First-principles data

Task: estimate the r2SCAN meta-GGA result for ThNbGe (P4/nmm, tetragonal).
Answer: magnetization M 0.00 μB/atom

Task: estimate the r2SCAN meta-GGA result for Li6CuSi2 (P3m1).
Answer: magnetization M 0.00 μB/atom

Task: estimate the r2SCAN meta-GGA result for BaHBr (P4/nmm, tetragonal).
Answer: magnetization M 0.00 μB/atom

Q: What does r2SCAN meta-GGA give for Cs2SrSb2O7 (C2/c, monoclinic)?
A: The magnetization M is 0.00 μB/atom.